ordered Hf₁.₅Zr₀.₅CS (P-6m2), P-6m2 order with 20% unlike pairs / PET-OMat-S (machine-learned potential) / average volume per atom: 15.1 Å³ per atom
B19 TiAu martensite, at 2.5 GPa / DFT (PBEsol) / largest Ti–ligand distance in the first coordination shell: 2.910 Å / relative change in volume ΔV/V0: -1.551 %
ordered Cs₀.₅Rb₀.₅CaBi (P4mm) / DFT (PBEsol) / single-crystal elastic constant C33: 26.41 GPa / single-crystal elastic constant C44: 5.94 GPa / Poisson's ratio νH in the Hill approximation: 0.279 / vL (polycrystal): 2.509 km s⁻¹ / transverse wave speed cT in a polycrystalline solid: 1.390 km s⁻¹ / Debye temperature from elastic constants: 131.8 K
In3 Pd4 Sn3 (P-1) / PET-OMat-S (machine-learned potential) / average volume per atom: 21.2 Å³ per atom
Ba2RhAu (R3m) / PET-OMat-S (machine-learned potential) / single-crystal elastic constant C11: 48.12 GPa / single-crystal elastic constant C12: 26.04 GPa / single-crystal elastic constant C13: 0.34 GPa / single-crystal elastic constant C33: -0.92 GPa / single-crystal elastic constant C44: -0.72 GPa
Ba5 Ga5 Si1 (P-6m2) / DFT (PBEsol) / ΔEf: -0.44 eV atom⁻¹
C5H11NO2 (P21/c), at 2 GPa / r2SCAN+D3(BJ) / unit-cell edge length a: 5.037 Å / b: 8.711 Å / c lattice constant: 12.80 Å / mass density: 1.412 g/cm3 / average nearest-neighbor distance: 1.124 Å / shortest N nearest-neighbour distance: 1.011 Å
Co1 Fe2 Pt3 (P2/m) / EAM (force field) / min. optical phonon freq. at Γ (imag. as negative): 59.35 1/cm